DFT results

rev-vdW-DF2 run on nitrogen interstitial in the subsurface region of PtSi(011) (Si-terminated), lattice setting b < a < c, 1.3 × 10¹⁴ N atoms/cm², most stable site at depth ≤ 2.37 Å (remark: this method missed its lab check on pure metals; a whole plane shifted sideways, so it may depend on the slab's size; reference state: metastable, as a structure with a displaced host atom lies lower) finished: relative energy vs. surface N = -0.18 eV
r²SCAN+rVV10 on rescaled rev-vdW-DF2 geometries run on Al-terminated γ-TiAl(110) with subsurface interstitial N, indices of the four-atom cell, the most weakly bound atom of an adsorbed layer of 4.4 N atoms/nm² (3 per cell), with the others left on the surface, most stable site up to 2.15 Å deep (remark: the same calculation in rev-vdW-DF2 missed its lab check on pure metals; the slab may have a lower magnetic state) finished: relative energy vs. surface N = -1.04 eV
RPBE on rescaled rev-vdW-DF2 geometries run on nitrogen interstitial in the subsurface region of TaSi₂(101̄2) (Si-terminated), 10 N* per cell, areal density 9.8 nm⁻², weakest-binding one moved to its minimum-energy site 2.15–4.3 Å under the surface, other N* staying adsorbed (remark: the same calculation in rev-vdW-DF2 missed its lab check on pure metals; the layer reconstructs the surface, and other reconstructions may be lower) finished: relative energy vs. surface N = 1.95 eV
rev-vdW-DF2 run on subsurface interstitial N under the stepped Ir(211) surface, the most weakly bound atom of an adsorbed layer of 5.5 N atoms/nm² (4 per cell), with the others left on the surface, most stable site up to 2.15 Å deep (remark: this method missed its lab check on pure metals; reference state: metastable, as a structure with two adatoms bonded lies lower) finished: relative energy vs. surface N = 1.70 eV
BEEF-vdW on rescaled rev-vdW-DF2 geometries run on interstitially dissolved N in the subsurface region of NiSi(010) terminated by Ni and Si, axes b < a < c, weakest-bound atom of a 5.2 N atoms/nm² adlayer (3 per cell), rest left on the surface, most stable site 2.15–4.3 Å below the surface (remark: the same calculation in rev-vdW-DF2 missed its lab check on pure metals) finished: relative energy vs. surface N = 2.63 eV
r²SCAN+rVV10 on rescaled rev-vdW-DF2 geometries run on N in a subsurface interstitial site below the Si-terminated (101̄1) face of MoSi₂ in its hexagonal form, adsorbate density 5.6 N nm⁻² (4/cell), lowest-energy subsurface position of the weakest-bound atom for depths down to 2.15 Å, remaining adsorbates on the surface (remark: the same calculation in rev-vdW-DF2 missed its lab check on pure metals; the layer reconstructs the surface, and other reconstructions may be lower; metastable, as a structure with another adatom moved lies lower; reference state: metastable, as a structure with another adatom moved lies lower) finished: relative energy vs. surface N = 0.66 eV